Calculated properties

DFT-r2SCAN run on MnCuGe in F-43m, no. 216 finished: maximum local magnetic moment = 3.91 μ_B, μ_0M_s = 0.95 T, absolute value of the spin polarization at E_F = 96 %, energy of the lowest non-ferromagnetic order relative to the ferromagnetic state = 31.8 meV per magnetic atom
DFT-r2SCAN run on Ti6V6N11 in C2/m (remark: the magnetic order is undecided) finished: maximum local magnetic moment = 1.14 μ_B, μ_0M_s = 0.10 T, absolute value of the spin polarization at E_F = 0.00 %, energy of the lowest non-ferromagnetic order relative to the ferromagnetic state = -42 meV per magnetic atom
DFT-r2SCAN run on CsKCoH3 in C2/m finished: maximum local magnetic moment = 1.55 μ_B, μ_0M_s = 0.00 T, energy of the lowest non-ferromagnetic order relative to the ferromagnetic state = -2 meV per magnetic atom
DFT-r2SCAN run on Mn5FeCo4 in P4/mmm (remark: the magnetic order is undecided) finished: maximum local magnetic moment = 3.22 μ_B, μ_0M_s = 1.78 T, absolute value of the spin polarization at E_F = 65 %, energy of the lowest non-ferromagnetic order relative to the ferromagnetic state = -1 meV per magnetic atom
r²SCAN+rVV10 run on GeRu2O7 in P21/c finished: maximum local magnetic moment = 1.01 μ_B, μ_0M_s = 0.00 T, energy of the lowest non-ferromagnetic order relative to the ferromagnetic state = -109 meV per magnetic atom
DFT-r2SCAN run on LiTi(CN2)2 in R-3m (remark: the magnetic order is undecided) finished: maximum local magnetic moment = 0.70 μ_B, μ_0M_s = 0.14 T, energy of the lowest non-ferromagnetic order relative to the ferromagnetic state = -2 meV per magnetic atom
r²SCAN+rVV10 run on SnIrO4 in P2/c, no. 13 finished: maximum local magnetic moment = 0.40 μ_B, μ_0M_s = 0.00 T, energy of the lowest non-ferromagnetic order relative to the ferromagnetic state = -20 meV per magnetic atom
DFT-r2SCAN run on VCo3Pd2 in P-62m, no. 189 finished: maximum local magnetic moment = 1.94 μ_B, μ_0M_s = 0.63 T, absolute value of the spin polarization at E_F = 29 %
r²SCAN+U run on Ac4NiMn3O12 in I41/a, no. 88 finished: maximum local magnetic moment = 3.72 μ_B, μ_0M_s = 0.61 T, absolute value of the spin polarization at E_F = 100 %, energy of the lowest non-ferromagnetic order relative to the ferromagnetic state = 64 meV per magnetic atom
r²SCAN+U run on Ca4Ru3VO14 in C2 finished: maximum local magnetic moment = 1.41 μ_B, μ_0M_s = 0.00 T, energy of the lowest non-ferromagnetic order relative to the ferromagnetic state = -83 meV per magnetic atom
DFT-r2SCAN run on MgCo3Zn2 in P-62m, no. 189 finished: maximum local magnetic moment = 1.83 μ_B, μ_0M_s = 0.76 T, absolute value of the spin polarization at E_F = 67 %, energy of the lowest non-ferromagnetic order relative to the ferromagnetic state = 21 meV per magnetic atom
r²SCAN+rVV10 run on ZnMnCrTe3 in P1 finished: maximum local magnetic moment = 4.37 μ_B, μ_0M_s = 0.00 T, energy of the lowest non-ferromagnetic order relative to the ferromagnetic state = -41 meV per magnetic atom
DFT-r2SCAN run on Ba2SrFeN3 in Pm, no. 6 finished: maximum local magnetic moment = 1.61 μ_B, μ_0M_s = 0.00 T, energy of the lowest non-ferromagnetic order relative to the ferromagnetic state = -45 meV per magnetic atom
r²SCAN+U run on Fe2MoO6 in Pbcn, no. 60 finished: maximum local magnetic moment = 3.93 μ_B, μ_0M_s = 0.00 T, energy of the lowest non-ferromagnetic order relative to the ferromagnetic state = -101 meV per magnetic atom
r²SCAN+U run on Sr5Ti5O13 in P-1, no. 2 finished: maximum local magnetic moment = 0.69 μ_B, μ_0M_s = 0.00 T, energy of the lowest non-ferromagnetic order relative to the ferromagnetic state = -7 meV per magnetic atom
r²SCAN+rVV10 run on CoGaNbS4 in P-3m1 finished: maximum local magnetic moment = 1.18 μ_B, μ_0M_s = 0.06 T, absolute value of the spin polarization at E_F = 59 %, energy of the lowest non-ferromagnetic order relative to the ferromagnetic state = -47 meV per magnetic atom